Q: What does DFT (PBEsol) give for Li4SrBi2 (space group R-3m)?
A: The compression modulus is 29 GPa.

Q: What does PET-OMat-S (machine-learned potential) give for PdFe$_8$ (space group I4/mmm)?
A: The volume per atom is 12.2 Å^3/atom.

Q: What does DFT (r2SCAN) give for Li2O (space group Fm-3m) (-1.5% biaxial strain in the (110) plane)?
A: The theoretical min. direct gap is 6.522 eV.

Q: What does SCAN give for Mo$_2$Si (space group I4/mcm)?
A: The volume per atom is 14.4 Å^3/atom.